DFT results

Crystal  Symmetry  Case  Theory  Result
MgZn3Te4  P-4m2  -  r2SCAN  frequency of the lowest Γ-point optical mode (negative values denote imaginary frequencies) 44.12 1/cm; relative permittivity εr (electronic contribution, averaged over directions) 6.996; static refractive index n(0) averaged over directions 2.645
La2BiO2  No. 139  -1.6% biaxial strain in the (001) plane  PBEsol  mean density of states in a window of roughly ±0.2 eV centred on EF 0.150 states/eV per atom; strain energy per atom 5.075 meV/atom; half-trace of the in-plane stress tensor (compression negative) -2.284 GPa
HfIr2Ga  No. 139  -1.6% biaxial strain in the (001) plane  r2SCAN  frequency of the lowest Γ-point optical mode (negative values denote imaginary frequencies) 122.9 1/cm
BaRaSr4S6  No. 12  -  PET-MAD-S 1.6 (machine-learned potential)  average volume per atom 29.8 Å^3/atom
Li2BaSnTe2Se2  No. 42  on the lattice of Li2SrSnTe2Se2  r2SCAN  calculated minimum direct band gap 1.438 eV
Mg2Al2S3Te2  No. 164  -2.4% biaxial strain in the (0001) plane  optB86b-vdW  strain energy per atom 10.22 meV/atom; half-trace of the in-plane stress tensor (compression negative) -2.909 GPa
Ca2GeAl  No. 63  -  MS-B86bl  average volume per atom 24.7 Å^3/atom
MgPt6Si  P4/mmm  -  MS2  mean density of states in a window of roughly ±0.2 eV centred on EF 0.585 states/eV per atom